Computed values

r2SCAN run on Al1 Ga2 U1 (P4/mmm) finished: bulk modulus = 92 GPa
r2SCAN run on Be1 Pt2 (I4/mmm) finished: bulk modulus = 241 GPa